[MACE-MPA-0 (machine-learned potential)] ZrTaMo6 (Amm2): ΔH_f = -0.05 eV atom⁻¹
[rev-vdW-DF2] MoFeIrGe (F-43m) (remark: not the ground state): ΔH_f = -0.04 eV atom⁻¹
[vdW-DF-cx] Li2MgY3S6 (C2/m): ΔH_f = -2.08 eV atom⁻¹
[LDA] Ce2Pt4ZnPb3 (P-4m2) (remark: doubtful: it includes the strain energy of another functional's geometry): ΔH_f = -0.40 eV atom⁻¹
[r2SCAN] SrMgSn2Se4 (Cmmm): ΔH_f = -1.13 eV atom⁻¹
[SevenNet-0 (machine-learned potential)] MgSc3Pt2 (P4/mmm) (remark: doubtful: it relaxed to a cell whose proportions differ from the given one's by over 8%): ΔH_f = -0.94 eV atom⁻¹
[r2SCAN] BaLaFeAsO6 (Cm): ΔH_f = -2.43 eV atom⁻¹
[MACE-MPA-0 (machine-learned potential)] Ge2SnO4 (C2/m): ΔH_f = -1.52 eV atom⁻¹
[BEEF-vdW] C16H28N2O2Zn (C2) (remark: doubtful: the cell isn't fully relaxed): ΔH_f = -0.23 eV atom⁻¹
[PBEsol] AuAlSTe (I212121): ΔH_f = -0.37 eV atom⁻¹
[HSE06] PbS (I4/mmm) (remark: doubtful: it includes the strain energy of another functional's geometry): ΔH_f = -0.49 eV atom⁻¹; vs measured: PbS (Fm-3m): formation enthalpy -100 kJ/mol (298 K)
[SOGGA] Pd2Bi (Cmc21): ΔH_f = -0.24 eV atom⁻¹
[LDA] cubic SnO2 (Pa-3) (remark: doubtful: it includes the strain energy of another functional's geometry): ΔH_f = -1.91 eV atom⁻¹; vs measured: SnO2 (tetragonal, P42/mnm): formation enthalpy -577.63 kJ/mol (298 K)
[PBEsol] Ga2ScAl3N4P2 (Cm) (remark: doubtful: it includes the strain energy of another functional's geometry): ΔH_f = -0.85 eV atom⁻¹
[PBEsol] CsLiHgF6 (P-31m): ΔH_f = -1.67 eV atom⁻¹
[SevenNet-0 (machine-learned potential)] Tl2PbGe2Te4 (C2/m): ΔH_f = -0.24 eV atom⁻¹
[AM05] Pd3Au3In2 (Pmmm) (remark: doubtful: it includes the strain energy of another functional's geometry): ΔH_f = -0.37 eV atom⁻¹
[LDA] LaMnSiN (P4/nmm): ΔH_f = -1.07 eV atom⁻¹
[HSE06] Ca2IrNi3P4 (P-4m2): ΔH_f = -0.84 eV atom⁻¹
[MACE-MPA-0 (machine-learned potential)] post-aragonite SrCO3: ΔH_f = -2.37 eV atom⁻¹; vs measured: SrCO3 (Pnma): formation enthalpy -279.2 kcal/mol (crystalline)
[r2SCAN] Na2ScTiS4 (P2/m): ΔH_f = -1.80 eV atom⁻¹
[HSE06] K2NaHfOF5 (I4mm): ΔH_f = -3.28 eV atom⁻¹
[r2SCAN] CsAg3F6 (Cmmm): ΔH_f = -1.63 eV atom⁻¹
[r2SCAN] Hf3TiPd12 (P-3m1): ΔH_f = -0.83 eV atom⁻¹